DFT results

Crystal & Space group & Theory & Remark & Total energy with respect to the P-3m1 structure [meV/atom] \\
\hline
MgZn2O3 & Immm & DFT-r2SCAN & - & -2.47 \\
dihafnium nitride (Hf2N) & Pnnm, no. 58 & DFT-HSE06 & doubtful: it includes the strain energy of another functional's geometry & 10.52 \\
CsK2Br3 & I4/mmm, no. 139 & DFT-HSE06 & doubtful: it includes the strain energy of another functional's geometry & 16.06 \\
lanthanum oxide (La2O3) & R-3c, no. 167 & DFT-HSE06 & doubtful: it includes the strain energy of another functional's geometry & 38.32 \\
ScAgTe2 & P-4m2, no. 115 & LDA (VWN) & doubtful: it includes the strain energy of another functional's geometry & 75.01 \\
BaSi2 & P6/mmm & DFT (LDA) & doubtful: it includes the strain energy of another functional's geometry & 17.67 \\